* L10 PdPt(110) (No. 123), thickness t = 9.7 Å: MACE-MPA-0 (machine-learned potential) γ_surf 1.92 J m-2
* tetragonal Co₂Si₂Zr (No. 139), Mn atom occupying a Co lattice site, 1/10 substitution: DFT (PBE) electronic DOS in a window of about ±0.4 eV centered on the Fermi energy 0.635 states/eV per atom
* monoclinic GeO₈Si₃ (No. 5), neutral Ge antisite on the Si site (site 1 of 2), relative to the pure elements, supercell of 24 atoms: DFT (PBE) (remark: doubtful: it includes the strain energy of another functional's geometry) formation energy 3.70 eV
* alpha-quartz GeO₂(0001) (No. 154), thickness t = 5.7 Å: DFT (PBEsol) conduction band minimum below the vacuum level 6.23 eV
* orthorhombic AsNb₂P(010) (No. 44), thickness t = 3.4 Å: DFT (PBE) (remark: doubtful: it includes the strain energy of another functional's geometry) γ_surf 1.81 J m-2
* tetragonal AsNb(110) (No. 109), thickness t = 8.5 Å: DFT (PBE) vacuum work function 3.98 eV
* hexagonal ClH₂Sc(112̄0) (No. 191), thickness t = 7.1 Å: WC (remark: doubtful: it includes the strain energy of another functional's geometry) γ_surf 0.54 J m-2
* monoclinic Al₂BGa₃In₄Sb₁₀ (No. 5): r2SCAN meta-GGA hole effective mass (harmonic mean over directions) 0.076 m₀, ΔH_mix relative to In₂Ga₂AlSb₅ (C2221) and In₂B₂AlSb₅ (C2221) 2.484 meV atom⁻¹